Simulation summary

Task: estimate the HSE06 result for Li5Nb5Rh5Tl2In3 [R3m, #160].
Answer: calculated direct gap E_g^dir 1.41 eV and calculated E_g^SOC 1.12 eV

Q: What does r²SCAN+rVV10 give for Be4P2S [I-4m2, #119]?
A: The V/N is 13 Å^3/atom.